First-principles data

We ran PET-OMat-S (machine-learned potential) on InPd2Ga in Cmcm and found that its softest optical mode frequency at q = 0 (negative if unstable) is 24.71 1/cm.
When orthorhombic Hf2 Mn1 N1 in Cmcm is calculated with DFT-PBEsol, the longitudinal wave velocity of the polycrystalline aggregate is 4.578 km s⁻¹, the transverse wave speed c_T in a polycrystalline solid is 2.698 km s⁻¹ and the Debye temperature from elastic constants is 364.4 K.
When hexagonal Au1 Cu1 Ge2 La2 in P-6m2 is calculated with PET-OMat-S (machine-learned potential) (remark: without LO-TO splitting), the top zone-centre optical mode is 201 1/cm.
When trigonal Ca1 Mg1 Ni2 P2 in P-3m1 is calculated with hybrid DFT (HSE06), the DOS within ~0.2 eV of E_F is 0.296 states/eV per atom.
When Hf2WAg in P4/mmm is calculated with DFT (r2SCAN), the formation energy from the elements is 0.0 eV per atom.
When hexagonal C1 Ca1 F1 O3 Rb1 in P-6m2 is calculated with DFT (r2SCAN) (remark: doubtful), the hole effective mass (harmonic mean over directions) is 1.611 m_e.
When tetragonal Ge1 Pb3 Se4 in P4/mmm is calculated with HISS, the electron effective mass m* is 0.15 m_e.
We ran LAK on ZrSe in P4/nmm and found that its DOS within ~0.4 eV of E_F is 0.547 states/eV per atom.